Relaxed structures from a DFT study of Be on Si's site at the Lomer edge dislocation in Si (Fd-3m)

They can include metastable forms and reference structures, such as a clean host or a free molecule. Learned potentials proposed many of the starting structures, and made any amorphous part.

The defect in the dipole's cell (BeSi559), relaxed in r2SCAN:
560
Lattice="19.118 -19.3038 -1.9265 19.1181 19.3038 1.9234 0 0 15.3992" pbc="T T T"
Si 18.986 -17.227 -0.001
Si 21.089 -15.866 -0.002
Si 17.106 -15.815 -0.002
Si 15.885 -11.678 -0.002
Si 19.605 -11.74 -0.002
Si 23.45 -11.738 -0.003
Si 12.147 -11.559 -0.002
Si 25.436 -10.378 -0.002
Si 10.216 -10.288 -0.001
Si 14.054 -10.275 -0.002
Si 17.769 -10.31 -0.002
Si 21.535 -10.348 -0.003
Si 8.273 -6.463 -0.001
Si 12.115 -6.458 -0.002
Si 15.826 -6.295 -0.001
Si 19.53 -6.186 -0.002
Si 23.395 -6.168 -0.003
Si 31.271 -6.052 -0.004
Si 27.346 -6.049 -0.003
Si 10.192 -5.226 -0.001
Si 6.488 -5.015 -0.001
Si 13.897 -5.008 -0.001
Si 17.58 -4.804 -0.002
Si 21.397 -4.802 -0.002
Si 33.331 -4.757 -0.005
Si 25.29 -4.744 -0.003
Si 29.308 -4.591 -0.005
Si 8.995 -1.232 0
Si 11.379 -1.233 -0.001
Si 5.386 -0.756 0.003
Si 14.983 -0.755 -0.001
Si 1.502 -0.696 0.009
Si 18.865 -0.701 0
Si 22.747 -0.663 0.001
Si 35.857 -0.651 0.012
Si 31.94 -0.622 -0.039
Si 26.698 -0.542 0.002
Si 18.793 -18.591 1.923
Si 17.509 -14.483 1.917
Si 21.351 -14.5 1.918
Si 19.487 -13.114 1.915
Si 23.365 -13.143 1.919
Si 15.784 -12.961 1.945
Si 10.202 -9.002 1.921
Si 14.052 -8.993 1.924
Si 17.778 -8.973 1.923
Si 21.542 -8.956 1.922
Si 25.44 -8.943 1.922
Si 29.307 -8.938 1.922
Si 8.268 -7.739 1.922
Si 12.128 -7.731 1.924
Si 15.894 -7.606 1.924
Si 19.624 -7.554 1.922
Si 23.464 -7.573 1.922
Si 27.37 -7.496 1.922
Si 10.19 -3.981 1.923
Si 6.577 -3.713 1.924
Si 13.803 -3.708 1.923
Si 17.393 -3.449 1.923
Si 21.222 -3.431 1.923
Si 33.45 -3.363 1.923
Si 25.17 -3.346 1.922
Si 29.308 -3.135 1.923
Si 8.499 -2.468 1.923
Si 11.878 -2.466 1.924
Si 4.973 -2.096 1.925
Si 15.404 -2.089 1.923
Si 19.206 -2.047 1.923
Si 23.068 -2.021 1.923
Si 35.544 -2.027 1.923
Si 27.07 -1.904 1.923
Si 31.55 -1.926 1.923
Si 7.899 1.901 1.924
Si 12.45 1.9 1.924
Si 3.845 2.03 1.924
Si 16.475 2.027 1.923
Si 20.366 2.062 1.923
Si 24.213 2.109 1.923
Si 34.035 2.108 1.922
Si 31.282 2.304 1.923
Si 27.824 2.527 1.92
Si 10.177 3.111 1.924
Si 5.987 3.343 1.924
Si 14.355 3.343 1.924
Si 18.327 3.437 1.924
Si 22.192 3.462 1.923
Si 25.838 3.729 1.923
Si 29.63 3.986 1.922
Be 32.707 4.017 1.921
Si 8.246 7.476 1.924
Si 12.129 7.476 1.924
Si 16.045 7.565 1.924
Si 19.894 7.56 1.924
Si 23.631 7.624 1.923
Si 27.409 7.744 1.923
Si 10.188 8.916 1.924
Si 14.06 8.925 1.924
Si 17.965 8.95 1.924
Si 21.737 8.984 1.924
Si 25.478 9.005 1.923
Si 23.682 12.996 1.923
Si 16.109 13.126 1.924
Si 19.972 13.109 1.924
Si 18.104 14.495 1.925
Si 21.924 14.487 1.924
Si 19.169 -17.25 3.848
Si 21.189 -15.87 3.845
Si 17.357 -15.849 3.842
Si 19.605 -11.743 3.843
Si 23.451 -11.74 3.845
Si 21.535 -10.351 3.844
Si 25.436 -10.379 3.846
Si 8.273 -6.464 3.847
Si 12.114 -6.457 3.849
Si 15.826 -6.294 3.849
Si 19.531 -6.187 3.847
Si 23.395 -6.169 3.847
Si 31.27 -6.052 3.849
Si 27.346 -6.049 3.848
Si 10.192 -5.227 3.848
Si 6.489 -5.016 3.848
Si 13.897 -5.008 3.848
Si 17.581 -4.804 3.848
Si 21.397 -4.802 3.847
Si 25.29 -4.744 3.848
Si 29.308 -4.592 3.85
Si 8.994 -1.232 3.846
Si 11.379 -1.232 3.848
Si 5.386 -0.757 3.846
Si 14.983 -0.754 3.847
Si 1.503 -0.697 3.841
Si 18.865 -0.7 3.846
Si 22.747 -0.662 3.845
Si 35.857 -0.652 3.833
Si 26.698 -0.541 3.843
Si 7.524 0.548 3.848
Si 12.844 0.551 3.848
Si 3.569 0.67 3.848
Si 16.797 0.674 3.848
Si 20.682 0.714 3.847
Si 24.565 0.764 3.85
Si 28.173 1.244 3.843
Si 10.184 4.57 3.849
Si 6.143 4.738 3.847
Si 14.225 4.739 3.848
Si 18.131 4.807 3.847
Si 21.96 4.815 3.847
Si 25.649 5.023 3.844
Si 33.032 4.987 3.808
Si 29.401 5.235 3.844
Si 8.215 6.028 3.847
Si 12.155 6.029 3.848
Si 16.121 6.162 3.848
Si 19.999 6.191 3.847
Si 23.713 6.308 3.844
Si 27.449 6.448 3.832
Si 17.961 10.341 3.849
Si 21.731 10.321 3.848
Si 25.469 10.293 3.846
Si 14.058 10.359 3.849
Si 16.039 11.724 3.849
Si 19.881 11.739 3.848
Si 23.621 11.68 3.847
Si 12.128 11.806 3.849
Si 22.105 15.846 3.849
Si 18.275 15.868 3.849
Si 20.29 17.249 3.848
Si 15.89 -11.653 3.859
Si 12.139 -11.522 3.863
Si 10.202 -10.273 3.852
Si 14.056 -10.259 3.861
Si 17.779 -10.3 3.854
Si 33.331 -4.757 3.85
Si 31.939 -0.621 3.885
Si 34.003 0.741 3.865
Si 30.547 1.21 3.872
Si 31.295 6.503 3.874
Si 18.831 -18.594 5.773
Si 17.561 -14.487 5.768
Si 21.376 -14.498 5.77
Si 19.514 -13.108 5.77
Si 23.38 -13.14 5.771
Si 15.822 -12.978 5.775
Si 10.195 -8.995 5.777
Si 14.053 -8.981 5.782
Si 17.783 -8.967 5.776
Si 21.542 -8.958 5.771
Si 25.44 -8.944 5.772
Si 29.307 -8.94 5.772
Si 8.262 -7.735 5.774
Si 12.125 -7.727 5.776
Si 15.898 -7.6 5.777
Si 19.628 -7.55 5.774
Si 23.464 -7.574 5.771
Si 27.37 -7.497 5.773
Si 10.188 -3.979 5.771
Si 6.575 -3.711 5.771
Si 13.803 -3.706 5.772
Si 17.394 -3.445 5.77
Si 21.223 -3.429 5.77
Si 33.454 -3.366 5.781
Si 25.17 -3.342 5.771
Si 29.302 -3.139 5.782
Si 8.498 -2.466 5.771
Si 11.877 -2.466 5.773
Si 4.972 -2.092 5.772
Si 15.404 -2.086 5.772
Si 19.207 -2.043 5.771
Si 23.068 -2.017 5.771
Si 35.54 -2.014 5.767
Si 27.069 -1.896 5.773
Si 31.544 -1.946 5.802
Si 7.923 1.898 5.772
Si 12.45 1.899 5.773
Si 3.914 2.022 5.773
Si 16.461 2.026 5.773
Si 20.327 2.057 5.772
Si 24.128 2.098 5.772
Si 34.485 2.094 5.778
Si 27.652 2.478 5.767
Si 31.032 2.474 5.783
Si 10.186 3.109 5.772
Si 6.024 3.341 5.772
Si 14.349 3.342 5.773
Si 18.306 3.437 5.773
Si 22.139 3.46 5.773
Si 25.727 3.719 5.768
Si 32.928 3.756 5.768
Si 29.343 3.988 5.77
Si 8.247 7.475 5.773
Si 12.13 7.475 5.773
Si 16.045 7.564 5.773
Si 19.895 7.559 5.772
Si 23.633 7.622 5.77
Si 27.413 7.733 5.76
Si 10.188 8.915 5.773
Si 14.06 8.924 5.773
Si 17.965 8.949 5.773
Si 21.739 8.982 5.771
Si 25.483 8.999 5.765
Si 23.682 12.996 5.772
Si 16.109 13.125 5.775
Si 19.973 13.108 5.774
Si 18.104 14.494 5.773
Si 21.924 14.487 5.773
Si 19.182 -17.25 7.698
Si 21.199 -15.868 7.697
Si 17.375 -15.841 7.697
Si 15.893 -11.667 7.698
Si 19.615 -11.741 7.698
Si 23.456 -11.739 7.697
Si 12.129 -11.542 7.698
Si 25.439 -10.379 7.697
Si 10.198 -10.279 7.699
Si 14.051 -10.277 7.698
Si 17.78 -10.306 7.698
Si 21.541 -10.348 7.697
Si 8.268 -6.458 7.698
Si 12.111 -6.45 7.697
Si 15.83 -6.285 7.697
Si 19.534 -6.181 7.697
Si 23.395 -6.169 7.696
Si 27.344 -6.052 7.7
Si 31.271 -6.053 7.699
Si 10.188 -5.222 7.698
Si 6.485 -5.011 7.697
Si 13.897 -5.005 7.697
Si 17.584 -4.797 7.697
Si 21.4 -4.798 7.697
Si 33.336 -4.762 7.703
Si 25.29 -4.744 7.696
Si 29.305 -4.596 7.703
Si 8.997 -1.235 7.698
Si 11.38 -1.234 7.698
Si 5.398 -0.762 7.698
Si 14.98 -0.755 7.697
Si 1.524 -0.709 7.699
Si 18.857 -0.702 7.698
Si 22.733 -0.665 7.698
Si 35.889 -0.671 7.698
Si 31.953 -0.562 7.702
Si 26.676 -0.545 7.698
Si 7.533 0.549 7.698
Si 12.843 0.551 7.698
Si 3.587 0.669 7.699
Si 16.791 0.674 7.698
Si 20.67 0.714 7.698
Si 24.544 0.766 7.699
Si 34.082 0.76 7.701
Si 28.133 1.246 7.697
Si 30.512 1.239 7.699
Si 10.188 4.569 7.698
Si 6.155 4.738 7.697
Si 14.223 4.739 7.698
Si 18.124 4.807 7.698
Si 21.945 4.817 7.697
Si 25.626 5.024 7.694
Si 33.018 5.032 7.701
Si 29.331 5.239 7.695
Si 8.222 6.028 7.698
Si 12.155 6.029 7.698
Si 16.118 6.163 7.698
Si 19.99 6.193 7.698
Si 23.697 6.311 7.696
Si 27.409 6.472 7.696
Si 31.241 6.489 7.698
Si 17.962 10.339 7.698
Si 21.732 10.318 7.697
Si 25.47 10.288 7.692
Si 14.059 10.358 7.699
Si 16.04 11.722 7.699
Si 19.882 11.737 7.697
Si 23.623 11.677 7.694
Si 12.128 11.805 7.699
Si 22.103 15.85 7.694
Si 18.272 15.876 7.692
Si 20.289 17.257 7.693
Si 18.831 -18.594 9.623
Si 17.561 -14.487 9.626
Si 21.376 -14.498 9.624
Si 19.514 -13.109 9.624
Si 23.38 -13.14 9.623
Si 15.822 -12.978 9.621
Si 10.194 -8.993 9.62
Si 14.052 -8.98 9.613
Si 17.783 -8.966 9.619
Si 21.542 -8.957 9.624
Si 25.439 -8.946 9.623
Si 29.307 -8.941 9.623
Si 8.261 -7.732 9.622
Si 12.124 -7.726 9.619
Si 15.898 -7.599 9.618
Si 23.464 -7.573 9.623
Si 19.629 -7.549 9.62
Si 27.367 -7.501 9.623
Si 10.189 -3.98 9.624
Si 6.578 -3.713 9.625
Si 13.804 -3.706 9.623
Si 17.393 -3.446 9.623
Si 21.221 -3.43 9.623
Si 33.458 -3.357 9.622
Si 25.167 -3.344 9.622
Si 29.309 -3.127 9.622
Si 8.5 -2.467 9.624
Si 11.879 -2.466 9.624
Si 4.976 -2.095 9.625
Si 15.404 -2.087 9.623
Si 19.205 -2.044 9.624
Si 23.064 -2.018 9.623
Si 35.558 -2.029 9.622
Si 27.063 -1.899 9.622
Si 31.561 -1.912 9.622
Si 7.928 1.897 9.623
Si 12.45 1.899 9.623
Si 3.923 2.022 9.624
Si 16.458 2.026 9.623
Si 20.321 2.057 9.623
Si 24.119 2.1 9.623
Si 34.509 2.099 9.621
Si 27.635 2.481 9.622
Si 31.011 2.474 9.622
Si 10.188 3.109 9.623
Si 6.03 3.342 9.623
Si 14.348 3.343 9.624
Si 18.302 3.438 9.624
Si 22.132 3.461 9.623
Si 25.714 3.725 9.623
Si 32.924 3.732 9.622
Si 29.326 3.993 9.622
Si 8.249 7.475 9.624
Si 12.13 7.475 9.624
Si 16.044 7.564 9.624
Si 19.891 7.56 9.623
Si 23.626 7.623 9.624
Si 27.393 7.748 9.623
Si 10.189 8.915 9.624
Si 14.06 8.924 9.624
Si 17.964 8.95 9.624
Si 21.734 8.984 9.624
Si 25.469 9.011 9.623
Si 23.683 12.994 9.62
Si 16.113 13.123 9.626
Si 19.972 13.11 9.62
Si 18.104 14.498 9.619
Si 21.925 14.487 9.62
Si 19.169 -17.25 11.548
Si 21.188 -15.87 11.549
Si 15.89 -11.652 11.536
Si 23.45 -11.74 11.549
Si 12.138 -11.52 11.532
Si 21.535 -10.351 11.55
Si 25.435 -10.38 11.549
Si 10.201 -10.272 11.544
Si 14.056 -10.258 11.534
Si 17.779 -10.3 11.541
Si 12.114 -6.457 11.548
Si 15.826 -6.293 11.547
Si 19.531 -6.185 11.548
Si 23.395 -6.167 11.548
Si 27.344 -6.051 11.544
Si 31.271 -6.053 11.545
Si 10.191 -5.226 11.549
Si 13.897 -5.008 11.548
Si 17.581 -4.803 11.548
Si 21.398 -4.801 11.549
Si 33.335 -4.761 11.542
Si 25.29 -4.743 11.548
Si 29.305 -4.595 11.541
Si 8.997 -1.234 11.549
Si 11.38 -1.234 11.549
Si 14.98 -0.755 11.548
Si 1.524 -0.709 11.55
Si 18.858 -0.702 11.549
Si 22.734 -0.664 11.548
Si 35.888 -0.671 11.545
Si 31.953 -0.562 11.542
Si 26.676 -0.545 11.546
Si 7.533 0.549 11.549
Si 12.843 0.551 11.549
Si 3.587 0.669 11.549
Si 16.791 0.674 11.548
Si 20.67 0.715 11.548
Si 24.544 0.766 11.547
Si 34.082 0.76 11.542
Si 28.133 1.246 11.546
Si 30.512 1.239 11.545
Si 10.188 4.569 11.549
Si 6.155 4.738 11.549
Si 14.223 4.739 11.549
Si 18.124 4.807 11.549
Si 21.945 4.817 11.549
Si 33.018 5.033 11.542
Si 29.331 5.239 11.549
Si 8.222 6.028 11.549
Si 12.155 6.028 11.549
Si 16.118 6.163 11.549
Si 19.99 6.193 11.549
Si 27.41 6.472 11.549
Si 31.241 6.489 11.545
Si 17.963 10.339 11.55
Si 21.729 10.323 11.549
Si 14.06 10.357 11.549
Si 16.042 11.72 11.549
Si 19.879 11.744 11.549
Si 12.128 11.803 11.549
Si 22.11 15.843 11.548
Si 18.283 15.863 11.548
Si 20.298 17.248 11.547
Si 17.356 -15.849 11.552
Si 19.604 -11.743 11.552
Si 8.272 -6.462 11.551
Si 6.488 -5.013 11.551
Si 5.397 -0.761 11.55
Si 25.627 5.023 11.551
Si 23.697 6.31 11.55
Si 25.468 10.291 11.553
Si 23.621 11.682 11.551
Si 15.784 -12.96 13.45
Si 31.544 -1.945 13.442
Si 18.793 -18.59 13.474
Si 17.508 -14.483 13.477
Si 21.35 -14.501 13.476
Si 19.486 -13.114 13.48
Si 23.365 -13.143 13.475
Si 10.202 -9.002 13.475
Si 14.052 -8.992 13.471
Si 17.778 -8.973 13.473
Si 21.542 -8.956 13.472
Si 25.44 -8.943 13.472
Si 29.307 -8.939 13.472
Si 8.268 -7.739 13.475
Si 12.128 -7.731 13.472
Si 15.894 -7.605 13.472
Si 19.624 -7.554 13.473
Si 23.464 -7.573 13.472
Si 27.369 -7.496 13.471
Si 10.189 -3.981 13.474
Si 6.576 -3.71 13.476
Si 13.803 -3.708 13.473
Si 17.393 -3.448 13.473
Si 21.223 -3.429 13.474
Si 33.454 -3.365 13.464
Si 25.17 -3.342 13.474
Si 29.302 -3.138 13.462
Si 8.499 -2.466 13.474
Si 11.878 -2.466 13.474
Si 4.972 -2.091 13.477
Si 15.404 -2.088 13.473
Si 19.206 -2.045 13.474
Si 23.067 -2.017 13.473
Si 35.54 -2.012 13.478
Si 27.069 -1.896 13.471
Si 7.923 1.898 13.475
Si 12.45 1.899 13.474
Si 3.914 2.022 13.475
Si 16.461 2.026 13.474
Si 20.327 2.057 13.474
Si 24.128 2.098 13.474
Si 34.484 2.095 13.466
Si 27.653 2.478 13.477
Si 31.033 2.474 13.462
Si 10.186 3.109 13.475
Si 6.024 3.341 13.474
Si 14.349 3.342 13.474
Si 18.306 3.437 13.474
Si 22.139 3.46 13.474
Si 25.727 3.719 13.478
Si 32.927 3.758 13.476
Si 29.343 3.988 13.474
Si 8.246 7.474 13.475
Si 12.13 7.475 13.474
Si 16.046 7.564 13.475
Si 19.895 7.559 13.475
Si 23.632 7.623 13.475
Si 27.412 7.734 13.484
Si 10.188 8.914 13.474
Si 14.06 8.923 13.474
Si 17.966 8.949 13.475
Si 21.738 8.984 13.474
Si 25.482 9 13.479
Si 23.681 12.999 13.475
Si 16.112 13.123 13.472
Si 19.971 13.112 13.477
Si 18.103 14.5 13.478
Si 21.923 14.491 13.477
Si 7.525 0.548 15.399
Si 12.844 0.551 15.399
Si 3.569 0.67 15.4
Si 16.796 0.673 15.398
Si 20.681 0.713 15.398
Si 34.003 0.741 15.379
Si 24.565 0.763 15.396
Si 28.174 1.242 15.399
Si 30.548 1.209 15.373
Si 10.184 4.57 15.399
Si 6.143 4.738 15.4
Si 14.225 4.739 15.399
Si 18.131 4.807 15.399
Si 21.96 4.816 15.4
Si 25.648 5.024 15.401
Si 33.03 4.99 15.435
Si 29.399 5.236 15.4
Si 8.215 6.028 15.4
Si 12.155 6.028 15.399
Si 16.121 6.162 15.4
Si 19.999 6.191 15.4
Si 23.712 6.309 15.401
Si 27.448 6.449 15.412
Si 31.292 6.505 15.367
Si 17.962 10.341 15.399
Si 21.731 10.321 15.398
Si 25.469 10.293 15.399
Si 14.059 10.359 15.398
Si 16.039 11.723 15.399
Si 19.882 11.739 15.399
Si 23.621 11.681 15.398
Si 12.128 11.805 15.398
Si 18.271 15.877 15.406
Si 22.103 15.852 15.403
Si 20.288 17.259 15.404
